Simulation summary

LAK on r2SCAN geometries run on Ga-Zn-O in the amorphous phase (Ga:Zn at. ratio 5:1), Ga atom (bonded to 5 O; to 4 O without the defect; 2.79 Å from the defect) at an O vacancy (charge +2; the missing O was bonded to 3 Ga; nearest metals Ga at 1.5 Å, Ga at 2.0 Å, Ga at 2.8 Å, Ga at 3.0 Å and Ga at 3.4 Å) (remark: such values missed their lab check; a learned potential made the glass) finished: NQCC C_Q for Ga-71 = -14.4 MHz
HSE06 on r2SCAN geometries run on amorphous In-Ga-Zn oxide (In:Ga:Zn = 1:4:1), Ga atom (bonded to 4 O; 2.97 Å from the defect) at interstitial H (charge -1; as H on metal; nearest metals Ga at 1.6 Å, Zn at 2.4 Å, Ga at 2.8 Å, Zn at 2.9 Å and Ga at 3.0 Å) (remark: such values missed their lab check; a learned potential made the glass; usually not the lowest form at this charge; the sign means little, as η is near 1) finished: NQCC C_Q for Ga-71 = 13.4 MHz
HSE06 on r2SCAN geometries run on amorphous Ga2O3, Ga atom (bonded to 5 O at 1.87 to 2.08 Å), defect-free, quenched sample 8 (remark: such values missed their lab check; a learned potential made the glass) finished: NQCC C_Q for Ga-71 = 30.5 MHz
r2SCAN meta-GGA run on In-Ga-O in the amorphous phase (In:Ga at. ratio 1:5), Ga atom (bonded to 4 O at 1.80 to 1.90 Å), non-defective cell, melt-quench realization 8 (remark: such values missed their lab check; a learned potential made the glass) finished: NQCC C_Q for Ga-71 = 18.6 MHz, asymmetry parameter η of the electric field gradient tensor = 0.37